DFT results

r2SCAN+rVV10 with HSE06 band edges run on Pb2ZrTiO6(110) (I4mm) [perovskite (100)] on GaAs(100) (F-43m) (remark: this method missed its lab check) finished: electron barrier from GaAs into Pb2ZrTiO6 = -0.04 eV
HSE06 hybrid DFT run on I-42d MgSiAs2(001) on I-42d MgGeAs2(001), fit 2 (remark: not checked against measurements) finished: electron barrier from MgGeAs2 into MgSiAs2 = 0.06 eV
r2SCAN with HSE06 band edges run on AuPb2/AlN(0001) (remark: this method failed its lab check) finished: barrier height ΦBn = 2.45 eV, barrier height ΦBp = 3.16 eV
r2SCAN meta-GGA run on tetragonal Cs2RbMnH6 (space group I4/mmm) finished: volume = 19 Å3/atom
r2SCAN meta-GGA run on orthorhombic Pd8AuGa2 (space group Immm), 197Au Mössbauer spectrum finished: ΔEQ(Au) = 0.41 mm/s, Au-site Vzz = 3.64 ×10²¹ V/m², EFG asymmetry parameter η at the Au site = 0.57
r2SCAN meta-GGA run on monoclinic K2Os3WO12 (space group Cm) finished: Néel point = 188 K
r2SCAN meta-GGA run on Ca2Rh3IrSb4 (space group P-4m2) finished: Ir-site Vzz = -4.96 ×10²¹ V/m², EFG asymmetry parameter η at the Ir site = 0.00
r2SCAN+rVV10 with HSE06 band edges run on monolayer WS2 on IrTe2 (remark: this method failed a lab check: a barrier's change between two contacts, against spectra) finished: barrier height ΦBn = 0.998 eV, barrier height ΦBp = 1.069 eV
r2SCAN meta-GGA run on monoclinic Ca11Al14O32 (space group C2) (remark: signs depend on the cell's orientation) finished: SHG coefficient d22 = 0.38 pm/V, SHG coefficient d16 = -0.22 pm/V, SHG coefficient d23 = -0.14 pm/V, SHG coefficient d14 = -0.12 pm/V
r2SCAN meta-GGA run on Ti4Mn2Ga5 (space group P2/m) finished: A^U = 0.84
r2SCAN meta-GGA run on tetragonal Rb2AuNpO6 (space group I4/mmm), 197Au Mössbauer spectrum finished: ΔEQ(Au) = 0.69 mm/s, Au-site Vzz = 6.55 ×10²¹ V/m², EFG asymmetry parameter η at the Au site = 0.00
r2SCAN with spin–orbit coupling run on monoclinic CsAgMnCl4 (space group P21/m) finished: Mn orbital moment for magnetization along the b axis = 0.005 μB, orbital magnetic moment of manganese with spins along [1 0 0.02] = 0.005 μB
r2SCAN meta-GGA run on monoclinic SrN (space group C2/m), at 300 K finished: specific-heat-weighted anharmonic phonon linewidth in percent of frequency = 2.9
r2SCAN meta-GGA run on orthorhombic SrIrPt (space group Imma) finished: Ir-site Vzz = -16.9 ×10²¹ V/m², EFG asymmetry parameter η at the Ir site = 0.03
r2SCAN with spin–orbit coupling run on tetragonal Fe4Si (space group I4/m) finished: MCA constant = -0.39 MJ/m³, magneto-crystalline anisotropy energy E_MCA = -0.036 meV per magnetic atom; vs experiment: Fe4Si (bcc, Im-3m): magnetic anisotropy constant = 0.008 MJ/m³
HSE06 with spin–orbit coupling run on monoclinic RhBr3 (space group C2/m), p-type carriers finished: maximum power factor divided by relaxation time at room temperature = 11 ×10¹⁰ W/(m K² s), maximum power factor divided by relaxation time at 600 K = 14 ×10¹⁰ W/(m K² s), maximum power factor divided by relaxation time at 900 K = 14 ×10¹⁰ W/(m K² s)
HSE06 hybrid DFT run on monoclinic K3Pm2BiSe6 (space group C2/m) (remark: 4f levels left out) finished: calculated band-gap energy (incl. SOC) = 2.77 eV, calculated spin-orbit-corrected direct band-gap energy = 2.80 eV
r2SCAN meta-GGA run on Hf4CoPt (space group I422) finished: Hf-site Vzz = 19.0 ×10²¹ V/m², EFG asymmetry parameter η at the Hf site = 0.81, magnitude of the Hf quadrupole coupling constant = 1546 MHz, position of the highest-frequency peak in the hafnium NQR spectrum = 308 MHz
r2SCAN with spin–orbit coupling run on triclinic ZnCrP2O7 (space group P-1) finished: orbital magnetic moment of chromium with spins along [0 −0.48 1] = -0.032 μB, orbital magnetic moment of chromium with spins along [0 1 0.08] = -0.011 μB
HSE06 hybrid DFT run on monoclinic Sr2CaBiO6 (space group C2/m) finished: calculated energy band gap = 0.2 eV
r2SCAN with HSE06 band edges run on monoclinic LaTaO4 (space group P21/c), tungsten-on-tantalum substitution (WTa) finished: PL FWHM (300 K, hole capture, initial charge 0) = 0.69 eV
r2SCAN+rVV10 run on PbTmInCl6 (space group P-31c) (remark: 4f levels left out) finished: calculated band-gap energy (incl. SOC) = 3.03 eV, calculated spin-orbit-corrected direct band-gap energy = 3.09 eV
r2SCAN meta-GGA run on tetragonal Nb4FeNi (space group P4/mcc) finished: average spin moment per Fe atom including induced moments = 0.95 μB
r2SCAN+rVV10 with HSE06 band edges run on PbTe(100) (Fm-3m) on MgO(100) (Fm-3m) (remark: this method missed its lab check) finished: electron barrier from MgO into PbTe = -4.50 eV